Calculated properties

Ag1 Hf1 Pd1 [I4mm, tetragonal] by rSCAN → energy of formation -0.5 eV/atom
Au1 Bi2 Cu1 Te6 [Cm, monoclinic], +2.4% uniaxial strain along [001] by hybrid DFT (HSE06) → theoretical band gap 0.5 eV
K1 Sc1 Te4 [P4/nbm, tetragonal] by DFT (r2SCAN) (remark: without LO-TO splitting) → top optical phonon 211 cm-1
Hg1 Pb1 S4 Sn2 [P2/m, monoclinic] by DFT (r2SCAN) → lattice constant a 7.078 Å, lattice constant b 4.097 Å, lattice constant c 7.080 Å, density 6.657 g/cm³, mean distance to the nearest neighbour 2.868 Å, β of the conventional cell 110.0 °
As1 Cd1 Ni5 [P4/mmm, tetragonal] by PBEsol+DMFT → largest lasting moment of a d shell in the paramagnet 0.221 μB, largest instantaneous moment of a d shell 0.980 μB, mass enhancement of the quasiparticles 1.603
GeO2 [C2/m] by hybrid DFT (HSE06) → theoretical band gap 5.6 eV; vs measured: GeO2 (rutile, P42/mnm): band gap 4.68 eV
Ni3Ga [I4/mmm], +0.75% uniaxial strain along [110] by HISS → theoretical band gap 0.0 eV; vs measured: unstrained Ni3Ga (Cu3Au type, Pm-3m): band gap 0 eV (a metal, no gap)
Al1 Sc6 Zn5 [Cmmm, orthorhombic] by PET-MAD-S 1.6 (machine-learned potential) → volume 19 Å³/atom
vanadyl phosphate [P4/nmm, tetragonal], started as P4/nmm by LAK → energy of formation -2.5 eV/atom; vs measured: VPO5 (phase not stated): formation enthalpy -1658.5 kJ/mol, or -2.4556 eV/atom (298 K)
C16H4F6P2Se2 [P-1, triclinic] by DD-RSH-CAM → theoretical smallest direct gap 3.056 eV
C4 Hf1 Ta1 W2 [C2/m, monoclinic] by WC → density of states within about 0.2 eV of the Fermi level 0.258 states/eV per atom
C2 Pb1 Si7 [Cm, monoclinic] by r2SCAN-L → theoretical band gap 0.0 eV
In2CoAu3Sn3 [P3m1] by hybrid DFT (HSE06) (remark: not the ground state) → net moment 0.3 μB/atom
Y8Te3 [R-3m], at 2 GPa by AM05 → theoretical band gap 0.0 eV
La1 S2 Tl1 [R-3m, rhombohedral], on the lattice of LaTlSe2 by optB88-vdW → bulk modulus 27 GPa
Cu4 In1 Li1 [F-43m, cubic] by DFT-PBEsol → density of states within about 0.2 eV of the Fermi level 0.435 states/eV per atom